compound  space group  system  functional  result
yttrium platinum sulfide (Y₆PtS₅)  C2/m, #12  -  r²SCAN  C46 18.8 GPa
C₁₃H₁₈BF₄NO₂  P2₁, #4  -  r2SCAN+rVV10  energy offset between the first and second valence bands 0.00 eV
La-Ga-Al compound LaGaAl₃  I4mm, #107  -  r²SCAN  atomic volume 20.7 Å³ per atom
Y-Ru-In-Sn compound Y₃RuIn₃Sn₂  P6̄2m, #189  99Ru nuclear gamma resonance (NGR) spectrum  r²SCAN  Ru Mössbauer isomer shift with respect to ruthenium metal -0.44 mm/s; Ru quadrupole coupling constant 0.36 mm/s; principal EFG component V_zz at the Ru site 4.58 ×10²¹ V/m²; Ru quadrupolar asymmetry parameter η_Q 0.00
Y-Fe-Co compound Y₃FeCo₈  R3̄m, #166  -  r²SCAN  calculated density 7.45 g cm⁻³
nickel aluminum arsenide (Ni₄AlAs₃)  P6̄m2, #187  -  r²SCAN  principal EFG component V_zz at the Al site 1.86 ×10²¹ V/m²; Al quadrupolar asymmetry parameter η_Q 0.00; Al NQCC (absolute value) 6.61 MHz; highest nuclear quadrupole resonance frequency of aluminum 1.98 MHz
Ag2CdSiTe3Se  Cm  -  r2SCAN+rVV10  C46 -0.1 GPa
Sc₄BiPTe₂  P2/m, #10  -  r²SCAN  Sc 3d electron count per atom (filled states) 1.9; occupied Sc 3d band center relative to the Fermi level -2.68 eV; Bi 6s electron count per atom (filled states) 1.6; occupied Bi 6s band center relative to the Fermi level -11.49 eV; Bi 6p electron count per atom (filled states) 4.0; occupied Bi 6p band center relative to the Fermi level -2.89 eV
copper aluminum sulfide (Cu₂AlS₃)  Cc, #9  -  r²SCAN  nearest-neighbour bond length d(Al–S) 2.25 Å; nearest-neighbour bond length d(Cu–S) 2.25 Å
calcium iron ruthenium arsenide (CaFeRuAs₂)  I4̄m2, #119  -  r²SCAN  C11 139 GPa; C12 54.7 GPa; C13 68.7 GPa; C33 80.2 GPa; C44 13.2 GPa; C66 42.2 GPa
AgS2O6F2  P-1  -  r2SCAN+rVV10  effective mass of holes at 5° to the ac-plane normal 2.0 mₑ; hole band mass in a direction inclined at 4° to [100] 5.9 mₑ
nickel cobalt selenide (NiCo₅Se₈)  F4̄3m, #216  -  r²SCAN  incompressibility 90 GPa
strontium cobalt oxide (Sr₂Co₂O₅)  P1, #1  -  r2SCAN+U  Bader volume averaged over Sr sites 15.7 Å3; Bader volume averaged over Co sites 9.4 Å3; Bader volume averaged over O sites 13.6 Å3
Co3Cr4(PO4)6  P-1  -  r2SCAN+U  volume dependence of the magnetic moment, ∂ln m/∂ln V 0.09; inverse volume compressibility 143 GPa
thallium silver copper fluoride (TlAgCu₂F₈)  I422, #97  -  HSE06  calculated bandgap 2.34 eV
In₂O(TeO₃)₂  C2/c, #15  -  r²SCAN  average In Bader charge 2.00 e; average Te Bader charge 2.35 e; average O Bader charge -1.24 e
strontium lanthanum palladium phosphide (SrLaPd₂P₂)  P3̄m1, #164  -  r²SCAN  La 5d electron count per atom (filled states) 2.0; La 4f electron count per atom (filled states) 0.2; occupied La 4f band center relative to the Fermi level -1.87 eV; Pd 4d electron count per atom (filled states) 9.3; occupied Pd 4d band center relative to the Fermi level -3.23 eV; P 3p electron count per atom (filled states) 4.1
LaYNBr₃  C2/m, #12  -  r2SCAN+rVV10  m_h* along b 0.80 mₑ
MgSi(BO₃)₂  R3̄, #148  -  r²SCAN  principal EFG component V_zz at the B site 2.92 ×10²¹ V/m²; B quadrupolar asymmetry parameter η_Q 0.00; B NQCC (absolute value) 2.87 MHz; highest nuclear quadrupole resonance frequency of boron 1.43 MHz; principal EFG component V_zz at the O site -8.43 ×10²¹ V/m²; O quadrupolar asymmetry parameter η_Q 0.89
CmI₂Cl  C2/m, #12  -  r2SCAN+rVV10  [101] hole mass 0.67 mₑ; m_h* along b 2.6 mₑ; effective mass of holes in a direction inclined at 3° to [101̄] 3.3 mₑ
nickel arsenide (Ni₅As)  Cmmm, #65  -  r²SCAN  interband imaginary permittivity ε″ at 0.5 eV 82; interband imaginary permittivity ε″ at 0.75 eV 79; interband imaginary permittivity ε″ at 1 eV 53; interband imaginary permittivity ε″ at 1.25 eV 42; interband imaginary permittivity ε″ at 1.5 eV 32; interband imaginary permittivity ε″ at 2 eV 23
Rh-Au-Zn compound RhAu₂Zn₆  C2/m, #12  -  r²SCAN  C44 82.1 GPa; C55 44.4 GPa; C66 64.3 GPa; C15 2.7 GPa; C25 11.2 GPa; C35 -8.8 GPa
Dy(OH)₂Br  P2₁/m, #11  -  r2SCAN+rVV10 shifted to the HSE06 gap  refractive index extrapolated to infinite wavelength 1.89; high-frequency dielectric constant 3.59; refractive index at a wavelength of 589 nm 1.92; zero-frequency electronic birefringence Δn(0) 0.083; birefringence at 589 nm 0.087; Abbe's number 43
potassium gallium fluoride (K₃GaF₆)  R3̄, #148  -  r²SCAN  average K Bader charge 0.90 e; average Ga Bader charge 2.19 e; average F Bader charge -0.81 e